Calculated properties

[hybrid DFT (HSE06)] NiCdF6 (R-3), neutral Cd-on-Ni antisite, 32-atom cell, from the pure elements (remark: doubtful: it includes the strain energy of another functional's geometry): E_f = 3.98 eV